Calculated properties

With r2SCAN+rVV10, we obtain for a free-standing (101) film of 8 cation layers cut from polar orthorhombic (Pca21) HfO2 (polar axis c, with 3 HCl taken up on each face per 36 Å² cell, faces named by its polarization as cut) (remark: not checked against measurements; the film left that phase as it relaxed, and what it became depends on the search) an excess energy per surface area (mean of both faces, relative to the crystal and free HCl at 0 K) of -0.062 J/m², an energy relative to the bulk monoclinic (P21/c) phase and free HCl at 0 K of 27.1 meV per cation and an energy change from the bare film (per HCl taken up, negative if favorable) of -1.841 eV.
Calculations on Sn on Si's site next to interstitial Cu in diamond cubic Si (Fd-3m) (charge +1, atom: Cu with 9 Si at 2.43 to 2.78 Å and 1 Sn at 2.77 Å, part of the defect) with HSE06 ΔSCF on r2SCAN geometries (remark: such values missed their lab check, which had only other elements; one k-point can split like atoms by about 0.3 eV) yield a core-level Cu 2p binding-energy shift (relative to interstitial Cu at charge +1) of -0.07 eV.
Calculations on the reaction Br* + H* → HBr(g) (recombinative desorption) at an atom of a step's edge and the lower terrace's nearest (Si-Br and C-H) on H-precovered 4H-SiC(000-1) surface with bilayer steps, bare only where the reaction needs open sites (2.62 nm² cell) with HSE06-D3(BJ)//r2SCAN+rVV10 (remark: r2SCAN+rVV10 missed its lab check on barriers; a spin crossing wasn't calculated; other bonds change too) yield a reverse barrier (from the adsorbed products) of 0.33 eV and an overall barrier (largest rise from any state to a later one, desorption included) of 4.85 eV.
Calculations on Ru adatom on a freestanding 2H-MoSe2 monolayer with r2SCAN+rVV10 with spin–orbit coupling (remark: the same atoms are lower as another defect; such values missed their lab check) yield a transition level above valence band (+1/0) of 0.30 eV, a transition level below conduction band (+1/0) of 1.17 eV, a transition level relative to the vacuum level (+1/0) of -5.18 eV, a transition level above valence band (0/-1) of 1.36 eV, a transition level below conduction band (0/-1) of 0.11 eV and a transition level relative to the vacuum level (0/-1) of -4.12 eV.
With r²SCAN, we obtain for an O atom (bonded to 1 In and 2 Ga; 3.40 Å from the defect) at interstitial H (charge +1; as a hydroxyl; nearest metals Ga at 2.4 Å, Ga at 2.7 Å, Zn at 2.7 Å, Ga at 2.8 Å and Ga at 3.2 Å) in amorphous InGaZnO4 (remark: not checked against measurements; a learned potential made the glass; includes a lasting rearrangement of the glass; without the cell's charged background, about 0.2 eV higher per unit of positive charge; with the core hole its sign may differ) an initial-state O 1s binding-energy shift (relative to its element's mean in the defect-free film) of 0.15 eV and an initial-state O 1s binding-energy shift (relative to the same atom without the defect) of -0.39 eV.
With PBE0-D3(BJ)//ωB97X-D3(BJ), we obtain for the gas-phase ion-pair formation e⁻ + HfH(NMe2) → Hf(NMe2)⁺ + H⁻ + e⁻ (remark: not checked against measurements; the spin-orbit correction may lower a closed shell slightly too much) a thermochemical threshold energy at 0 K of 8.17 eV.
Calculations on Ti2P (P-62m, no. 189) (r2SCAN structure) with r2SCAN + Boltzmann transport with a constant mean free path (remark: this method missed its lab check) yield an apparent carrier density from the size of the mean Hall coefficient at 295 K of 1.68 ×10²² cm⁻³ and a Hall mobility at 295 K per nm of mean free path of 1.82 cm²/(V s).
With transition-state theory on ωB97M-V//r2SCAN+rVV10, we obtain for H2O adsorbed on a full inhibitor layer of acetylacetone (enol) (bound by Hacac + OH* → C5H7O2* + H2O; 3.0 per nm²) on hydroxylated m-ZrO2(-111) surface (4.5 bridging OH/nm²) (1.33 nm² cell) (remark: r2SCAN+rVV10 missed its lab check on layers' densities and losses) a Arrhenius activation energy of molecular desorption (250 °C) of 0.73 eV, a log10 of the rate constant of molecular desorption in s⁻¹ (150 °C) of 8.0, a log10 of the rate constant of molecular desorption in s⁻¹ (250 °C) of 9.6, a log10 of the rate constant of molecular desorption in s⁻¹ (350 °C) of 10.8 and a log10 of the rate constant of molecular desorption in s⁻¹ (450 °C) of 11.6.